{"compound": "Sc₅Mg₃Rh₂Cd₂", "space_group": "F4̄3m", "method": "DFT-r2SCAN", "mass density [g/cm³]": 4.74, "E_hull (compound itself excluded from the hull) [meV/atom]": 1, "cohesive energy per atom [eV atom⁻¹]": 3.67, "density of states at the Fermi level [per eV per atom]": 0.69}
{"compound": "WNi2Os3", "space_group": "P21/m", "system": "no spin", "method": "DFT-PBE", "mass density [g/cm³]": 17.95, "cohesive energy per atom [eV atom⁻¹]": 7.24, "density of states at the Fermi level [per eV per atom]": 0.58}